DFT results

RuO2 (101)/Nd2O2Se (0001) contact
functional: r2SCAN+rVV10 with HSE06 band edges
remark: this method failed a lab check: a barrier's change between two metals on one substrate; 4f levels left out
Schottky barrier to the conduction band: 2.29 eV
Schottky barrier to the valence band: 0.690 eV

MnIr (112)/MnTiO3 (10-14) contact
functional: r2SCAN+rVV10 with HSE06 band edges
remark: this method failed a lab check: a barrier's change between two metals on one substrate
Schottky barrier to the conduction band: 1.29 eV
Schottky barrier to the valence band: 2.06 eV

1L α-In2Se3 (octahedral In down) in contact with ZrSiSe
functional: r2SCAN+rVV10 with HSE06 band edges
remark: this method failed a lab check: a barrier's change between two contacts, against spectra
Schottky barrier to the conduction band: -0.123 eV
Schottky barrier to the valence band: 1.66 eV

PdCu3 (110)/RbYS2 (10-14) contact
functional: r2SCAN+rVV10 with HSE06 band edges
remark: this method failed a lab check: a barrier's change between two metals on one substrate
Schottky barrier to the conduction band: 0.793 eV
Schottky barrier to the valence band: 2.43 eV

Ag (111)/TlCl (110) contact
functional: r2SCAN+rVV10 with HSE06 band edges
remark: this method failed a lab check: a barrier's change between two metals on one substrate
Schottky barrier to the conduction band: 0.198 eV
Schottky barrier to the valence band: 2.07 eV

TaO2 (100)/cubic HfO2 (110) contact
functional: r2SCAN+rVV10 with HSE06 band edges
remark: this method failed a lab check: a barrier's change between two metals on one substrate
Schottky barrier to the conduction band: 0.932 eV
Schottky barrier to the valence band: 4.50 eV

cubic NbN (100)/rhombohedral Al2O3 (01-12) contact
functional: r2SCAN+rVV10 with HSE06 band edges
remark: this method failed a lab check: a barrier's change between two metals on one substrate
Schottky barrier to the conduction band: 3.59 eV
Schottky barrier to the valence band: 4.60 eV

Mo2GaC (0001)/CoCr2O4 (111) contact
functional: r2SCAN+rVV10 with HSE06 band edges
remark: this method failed a lab check: a barrier's change between two metals on one substrate
Schottky barrier to the conduction band: 1.77 eV
Schottky barrier to the valence band: 2.08 eV